First-principles data

La4IrCu2Si3HBr (R3m, #160) was studied in r2SCAN meta-GGA, where its atomic volume equals 21.6 Å³/atom.

SrHf7N8 (Fm-3m, #225) was studied in r2SCAN meta-GGA, where its crystallographic density Dx equals 12.38 g/cm³, its signed distance to the hull of all other phases (positive above) equals 103 meV atom⁻¹, its atomisation energy per atom equals 7.03 eV atom⁻¹ and its electronic density of states at the Fermi level N(EF) equals 0.27 per eV per atom.